{"compound": "ordered Ge0.5Si4.5C", "space_group": "Pmm2", "system": "[100] axis strained by +2.4%, remaining dimensions unchanged", "method": "revTPSS", "electronic DOS in a window of about ±0.4 eV centered on the Fermi energy [states/eV per atom]": 0.058}